{"formula": "rhombohedral Zr2PdN", "sg": "R-3m", "xc": "DFT (PBEsol)", "density of states within about 0.2 eV of the Fermi level [states/eV per atom]": 0.700, "mean Fermi velocity [10⁵ m/s]": 3.145, "shear modulus (Hill average) [GPa]": 57.18, "Young's modulus (Hill average) [GPa]": 154.7, "elastic constant C11 [GPa]": 280.0, "elastic constant C12 [GPa]": 116.8}
{"formula": "tetragonal Sr4SbTe2Cl", "sg": "I4/mmm", "xc": "r²SCAN+D4", "calculated band gap [eV]": 1.40}
{"formula": "monoclinic Zr2PSe2", "sg": "C2/m", "xc": "DFT (LDA)", "volume [Å³ per atom]": 21.0}
{"formula": "SnBi4Se7", "sg": "P-3m1", "xc": "rVV10", "shear modulus (Hill average) [GPa]": 22.94, "Young's modulus (Hill average) [GPa]": 57.81, "elastic constant C11 [GPa]": 82.47, "elastic constant C12 [GPa]": 24.28, "elastic constant C13 [GPa]": 26.96}
{"formula": "TiTa4", "sg": "R-3m", "xc": "DFT (r2SCAN)", "remark": "without LO-TO splitting", "top optical phonon [cm⁻¹]": 189}
{"formula": "hexagonal Ti4InMgC2", "sg": "P-6m2", "xc": "DFT (r2SCAN)", "energy of formation [eV per atom]": -0.70}
{"formula": "tetragonal Ag2YGaSe4", "sg": "I-4", "xc": "DFT (r2SCAN)", "hole mass (harmonic mean over directions) [m_e]": 1.850}
{"formula": "orthorhombic Cd4SnTe5", "sg": "Immm", "xc": "hybrid DFT (HSE06)", "volume [Å³ per atom]": 28.6}
{"formula": "orthorhombic Au3Ag4", "sg": "Immm", "case": "+1.2% uniaxial strain along [010]", "xc": "DFT (r2SCAN)", "remark": "without LO-TO splitting", "top optical phonon [cm⁻¹]": 148}
{"formula": "NiIn2", "sg": "Fm-3m", "case": "-1% biaxial strain in the (001) plane", "xc": "DFT (PBEsol)", "remark": "without LO-TO splitting", "top optical phonon [cm⁻¹]": 189}
{"formula": "trigonal W3MoS2Se6", "sg": "P3m1", "case": "+0.75% biaxial strain in the (0001) plane", "xc": "r²SCAN+D3(BJ)", "remark": "without LO-TO splitting", "top optical phonon [cm⁻¹]": 420}
{"formula": "cubic VNi2Al", "sg": "Fm-3m", "xc": "SCAN+rVV10", "density of states within about 0.2 eV of the Fermi level [states/eV per atom]": 0.783, "mean Fermi velocity [10⁵ m/s]": 2.681}
{"formula": "cubic ZrPt3B", "sg": "Pm-3m", "xc": "hybrid DFT (HSE06)", "remark": "without LO-TO splitting", "top optical phonon [cm⁻¹]": 478}
{"formula": "tetragonal MgIr2Ga", "sg": "P4/mmm", "xc": "PET-OMat-S (machine-learned potential)", "lowest optical phonon at the zone centre (negative if imaginary) [cm⁻¹]": 83.03}
{"formula": "Sc4SbTe4", "sg": "C2/m", "case": "-2% uniaxial strain along [001]", "xc": "PET-MAD-S 1.6 (machine-learned potential)", "remark": "without LO-TO splitting", "top optical phonon [cm⁻¹]": 224}
{"formula": "tetragonal ScSnTe", "sg": "P4/nmm", "case": "-1% biaxial strain in the (001) plane", "xc": "hybrid DFT (HSE06)", "lowest optical phonon at the zone centre (negative if imaginary) [cm⁻¹]": -36.75}
{"formula": "CdB2GeO6", "sg": "R-3", "xc": "DFT (LDA)", "elastic constant C13 [GPa]": 113.9, "elastic constant C33 [GPa]": 190.0, "elastic constant C44 [GPa]": 54.10, "Poisson's ratio (Hill average)": 0.310, "longitudinal speed of sound in a polycrystal [km/s]": 7.224, "transverse speed of sound in a polycrystal [km/s]": 3.790}
{"formula": "triclinic strontium magnesium molybdate (Sr2MgMoO6)", "sg": "P-1", "xc": "PET-OMAD-S (machine-learned potential)", "lowest optical phonon at the zone centre (negative if imaginary) [cm⁻¹]": 34.22}
{"formula": "trigonal Hf2Nb2CN3", "sg": "P-3m1", "xc": "r²SCAN+rVV10", "volume [Å³ per atom]": 11.2}
{"formula": "CdAs2", "sg": "I4122", "case": "-3% biaxial strain in the (001) plane", "xc": "DFT (r2SCAN)", "calculated band gap [eV]": 0.26, "lab value": "unstrained CdAs2 (I4122): band gap 1.0 eV (approximate value, crystalline)"}
{"formula": "stannite silver zinc tin sulfide", "case": "+0.5% biaxial strain in the (110) plane", "xc": "vdW-DF3-opt1", "volume [Å³ per atom]": 22.6}
{"formula": "HfZr2SiO8", "sg": "I-42m", "xc": "DFT (LDA)", "remark": "doubtful: it includes the strain energy of another functional's geometry", "energy of mixing from Zr3SiO8 and Hf3SiO8 in the I-42m structure [meV/atom]": -1.503}
{"formula": "HfNb4", "sg": "R-3m", "case": "on the lattice of TiNb4", "xc": "r²SCAN+SOC", "density of states within about 0.2 eV of the Fermi level [states/eV per atom]": 1.282}
{"formula": "tetragonal CsKPdBr4", "sg": "I-4m2", "xc": "DFT (r2SCAN)", "mean electron mass [electron masses]": 1.07}
{"formula": "MgSn2Bi2", "sg": "Cmc21", "xc": "hybrid DFT (HSE06)", "volume [Å³ per atom]": 29.7}
{"formula": "tetragonal beryllium selenide (BeSe)", "sg": "P4_2/mnm", "xc": "SCAN", "volume [Å³ per atom]": 18.0}
{"formula": "orthorhombic Zr3MoIr2", "sg": "Cmmm", "xc": "mBEEF", "volume [Å³ per atom]": 17.5}
{"formula": "rhombohedral perovskite praseodymium aluminate", "xc": "DFT (PBEsol)", "energy of formation [eV per atom]": -3.36}
{"formula": "monoclinic Ti3CuAl2", "sg": "P2/m", "xc": "hybrid DFT (HSE06)", "remark": "doubtful: it includes the strain energy of another functional's geometry", "energy of formation [eV per atom]": -0.29}
{"formula": "Rb5NaSOTe", "sg": "P4mm", "xc": "LAK", "volume [Å³ per atom]": 42.5}
{"formula": "cubic ZnAu2Sn", "sg": "Fm-3m", "xc": "DFT (r2SCAN)", "volume [Å³ per atom]": 18.9}
{"formula": "cubic ordered Mg0.75Hg0.25S", "sg": "P-43m", "xc": "hybrid DFT (HSE06)", "calculated band gap [eV]": 2.88}